{"formula": "Bi2Sb2Se3Te3", "case": "atomically thin sheet, biaxial strain ε∥ = -1.6%", "xc": "GGA-PBEsol", "ionization potential [eV]": 5.22}
{"formula": "Cl2NiO8", "case": "atomically thin sheet, biaxial strain ε∥ = -0.5%", "xc": "RPBE+U", "ionization potential [eV]": 8.76}
{"formula": "SnBiSbTe4", "case": "sheet", "xc": "GGA-PBE", "ionization potential [eV]": 5.09}
{"formula": "indium gallium sulfide (InGaS2)", "case": "atomically thin sheet", "xc": "PBE0@PBE", "remark": "doubtful", "ionization potential [eV]": 7.14}
{"formula": "ZrS2", "case": "sheet, +4.8% uniaxial strain in its plane, at right angles to a shortest lattice vector", "xc": "DFT-LDA", "ionization potential [eV]": 6.36}
{"formula": "Ga6Te3Se2S", "case": "sheet", "xc": "PBE0", "remark": "doubtful", "ionization potential [eV]": 6.33}
{"formula": "WMoS2Se2", "case": "sheet, +1.6% biaxial strain in its plane", "xc": "GGA-PBE", "ionization potential [eV]": 5.50}
{"formula": "NaSbBr4", "case": "sheet, on the lattice of AgSbBr4", "xc": "GGA-PBEsol", "ionization potential [eV]": 6.67}